We ran HSE on V_N in a TaN(001)/a-SiO2/TaN(001) stack with 4.0 extra O atoms per nm² (4.4 Å inside the electrode from interface 1, at a site bonded to 6 Ta, 8.0×10¹³ per cm²) (remark: one site in one model; only its sign was checked against measurements) and found that its ΔSBH for electrons (positive = increase in effective work function) is -0.17 eV. When H interstitial in an Pt(111)/amorphous HfO2/Pt(111) stack (3.0 Å inside the electrode from interface 1, 9.9×10¹³ per cm²) is calculated with GGA-PBEsol (remark: one site in one model; only its sign was checked against measurements), the ΔSBH for electrons (positive = increase in effective work function) is 0.02 eV.